First-principles data

We ran r2SCAN+rVV10 with HSE06 band edges on I4/mmm CsAuCl3(100) on C2/m Ca3V2O8(100) and found that its valence band discontinuity ΔE_v (positive if higher in CsAuCl3) is 0.888 eV and its conduction band discontinuity ΔE_c (positive if higher in CsAuCl3) is -3.27 eV.